Computed values

isolated neutral He–Pt atom pair, lowest electronic state found, relative to the separated-atom limit
functional: scalar-relativistic CCSD(T)
remark: not checked against measurements; lacks spin-orbit coupling, which matters here
E_int at R = 2 Å: 0.327 eV
E_int at R = 2.2 Å: 0.190 eV
E_int at R = 2.4 Å: 0.108 eV
E_int at R = 2.6 Å: 0.059 eV

amorphous In-Ga-Zn-O (In:Ga:Zn = 2:1:3), hydroxyl's O at interstitial H (charge +1)
functional: LAK ΔSCF on r2SCAN geometries
remark: a learned potential made the glass; some sites include a lasting rearrangement of the glass
dispersion (1 s.d.) of oxygen 1s core-level shifts among 8 sites: 0.48 eV

bare AlN (101̄0) substrate, F atom (in F4W; bonded to W; F-W 1.87 Å) of reacted WF6 (split into F4W (on Al and N) and 2 × F (on Al)), adsorbed at an areal density of 1.08/nm²
functional: PBEsol ΔSCF on r2SCAN+rVV10 geometries
remark: its lab check passed, but had no case like this; other products may be lower
F 1s XPS binding energy referred to the vacuum level of the surface before adsorption and calibrated to a single measured peak: 689.08 eV

gas-phase reaction Ru(dmp)2 → Ru(dmp) + dmp, dmp: 3-dimethylaminopropyl
functional: a collision-limit estimate on r2SCAN-D4//PBE0-D3(BJ)
remark: not checked against measurements; a ground state's spin is unsure
upper bound on log10(k∞/s⁻¹) at 200 °C: -18.6
upper bound on log10(k∞/s⁻¹) at 300 °C: -11.4
upper bound on log10(k∞/s⁻¹) at 400 °C: -6.3

the reaction SiH3CH3* → SiH2CH3* + H* on Sc/Si-terminated ScSi(010) (axes c < a < b)
functional: harmonic transition-state theory on RPBE//rev-vdW-DF2
remark: the program warned about an electronic state
log10(k_rev/s⁻¹) at 300 °C, per site at unit coverages: 8.5

twofold-coordinated N with a dangling bond (bonded to two Si) near the Si₂N₂O/Si(001) interface, 0.9 Å into the amorphous Si2N2O from interface 1, total charge 0, reaction: N-H → bare N + H in a nearby bond
functional: HISS
remark: one path at one site in one model; the bonds that change differ from those named; not checked against measurements
activation energy of the forward reaction: 2.85 eV

[Hf(C₂H₂O₃)(OH)₂(H₂O)₃](aq), pentagonal bipyramidal, singlet, ligand bound by 1 alcohol O and 1 carboxyl O; ligand, in any protonation state: glycolate
functional: B3LYP-D4/C-PCM with no outer waters
bond length from Hf to the ligand's alcohol O: 2.073 Å
Hf–O_carboxyl bond distance: 2.190 Å
shortest hafnium–hydroxide bond length: 2.012 Å
longest Hf–OH bond: 2.060 Å
r_min(Hf–O_water): 2.312 Å
longest Hf–water bond distance: 2.355 Å

slab model of the orthorhombic Pca21 Hf₀.₅Zr₀.₅O₂ (111) surface (free-standing, 4 cation layers), polarization along c, alternating Hf and Zr planes, 1 F⁻ adsorbed on the positive surface and as many O replaced by F on the negative surface per 45 Å² cell
functional: one-shot HSE06 on r2SCAN+rVV10 orbitals and geometries
remark: not checked against measurements; the k-mesh can miss a band edge
ionization energy at the positive polar face: 8.15 eV
ionisation energy I of the surface with negative bound charge: 7.77 eV
depth of the conduction band minimum below the vacuum level of the positive polar face: 2.57 eV
depth of the conduction band minimum below the vacuum level of the negative polar face: 2.19 eV
calculated band gap (counting any surface states): 5.58 eV

amorphous In-Ga-Zn-O (In:Ga:Zn = 3:2:1), O vacancy (charge +1; the missing O was bonded to 1 In and 2 Ga; nearest metals Ga at 1.8 Å, Ga at 2.1 Å, In at 2.6 Å, Ga at 3.3 Å and Zn at 3.6 Å)
functional: r²SCAN
remark: not checked against measurements; a learned potential made the glass; it may ionize in a larger cell; this form is never the stable one in HSE06
root-mean-square width of the entire electron spin resonance spectrum arising from indium, gallium and hydrogen hyperfine interactions: 71.5 mT
overall ESR hyperfine broadening from In, Ga and H nuclei (standard deviation σ, single dominant nucleus excluded): 29.4 mT
unpaired-spin participation ratio relative to the cell size (about 170 atoms): 0.047

I in place of one Si atom in the top plane of the Si-terminated C49-TiSi2(021) surface, axes a < c < b, I relaxes off the site
functional: rev-vdW-DF2
remark: this method missed its lab check on pure metals; the real surface would probably be partly covered by its own adatoms
formation energy of substitutional I on the Si site relative to HI(g) − 1/2 H₂(g) and Si(s): -1.75 eV
E_segr from a like site at 5.4 Å depth to this site (negative if exothermic): -4.98 eV

wurtzite GaN doped with 33.3% Sc on the cation sites, (0001) epitaxial film, -3% biaxial strain, alloy modeled by one Ga₃₂Sc₁₆N₄₈ SQS
functional: GGA-PBEsol
remark: not checked against measurements
a lattice parameter: 3.200 Å
unit-cell edge c: 5.349 Å

InP (F4̄3m), under equibiaxial tensile strain in the (111) plane, relaxed along the normal
functional: r²SCAN
relative volume change at 12% biaxial strain: 18.5 %
relative volume change at 14% biaxial strain: 21.8 %
relative volume change at 16% biaxial strain: 25.3 %
relative volume change at 18% biaxial strain: 28.8 %
relative volume change at 20% biaxial strain: 32.2 %
relative volume change at 22% biaxial strain: 35.8 %